Calculated properties

Formula & System & Functional & Remark & Result \\
\hline
ligand redistribution SiBr₄(g) + Ga(CH₃)₃(g) → SiBr₃CH₃(g) + Ga(CH₃)₂Br(g) & - & transition-state theory with Eckart tunneling on ωB97M-V//ωB97X-D3(BJ) & not checked against measurements & log₁₀ of the rate coefficient in cm³ molecule⁻¹ s⁻¹ at 100 °C in the high-pressure limit -30.4; log₁₀ of the rate coefficient in cm³ molecule⁻¹ s⁻¹ at 200 °C in the high-pressure limit -27.1; log₁₀ of the rate coefficient in cm³ molecule⁻¹ s⁻¹ at 300 °C in the high-pressure limit -25.0; log₁₀ of the rate coefficient in cm³ molecule⁻¹ s⁻¹ at 400 °C in the high-pressure limit -23.4 \\
In-doped wurtzite CdS (P6₃mc) with 6.25% of the Cd sites replaced by In (1.2×10²¹ cm⁻³) & periodic doping, neutral charge state, lattice vectors held at pristine r2SCAN+rVV10 values, SOC off & LAK on r2SCAN geometries & the same calculation in HSE06 missed its lab check; the Fermi level is uncertain & Fermi level position with respect to the valence band edge (EF − Ev) 3.021 eV; upward shift of the absorption onset energy 1.255 eV \\